{"formula": "amorphous SiO2 with 4.1 OH/nm²", "case": "reaction Mo(cht)(CO)3 → Mo(cht)(CO)2* + CO (Mo(cht)(CO)3 = tricarbonyl(cycloheptatriene)molybdenum) at a full inhibitor layer of (dimethylamino)trimethylsilane (bound by SiMe3(NMe2) + H* → SiC3H9* + C2H7N; 2.8 per nm²), simulation cell cross-section 1.45 nm²", "xc": "ωB97M-V//r²SCAN+rVV10", "remark": "not checked against measurements; a spectator ligand has slipped on or left its metal; from a constrained structure, not a true saddle; one patch of a glass that a learned potential made; the slab has a lower form", "ΔETS (vs. separated reactants) [eV]": 2.09, "activation energy Ea referenced to the adsorbed state [eV]": 2.79, "ΔETS, inhibited minus uninhibited surface, each at its best site [eV]": 1.74}
{"formula": "amorphous Si3N4 with surface densities of 4.3 NH2 and 4.3 NH per nm²", "case": "reaction N-H* + Hf(NMe2)4 → N-Hf(NMe2)3* + HNMe2 (Hf(NMe2)4 = tetrakis(dimethylamido)hafnium) at a full inhibitor layer of 2,2,6,6-tetramethyl-3,5-heptanedione (enol) (bound by Hthd + NH2* → C11H19O2* + NH3; 1.7 per nm²), less one molecule per cell,, simulation cell cross-section 1.16 nm²", "xc": "HSE06-D3(BJ)//r²SCAN+rVV10", "remark": "not checked against measurements; its edge-sharing tetrahedra may be unusually reactive; one patch of a glass that a learned potential made; the reference layer relaxed to a lower form; the slab has a lower form", "ΔETS (vs. separated reactants) [eV]": 0.02, "activation energy Ea referenced to the adsorbed state [eV]": 1.15, "ΔETS, inhibited minus uninhibited surface, each at its best site [eV]": 0.94, "ΔE_rxn (separated reactants → adsorbed products) [eV]": -0.95, "ΔEr for non-interacting reactants going to non-interacting products [eV]": -0.51}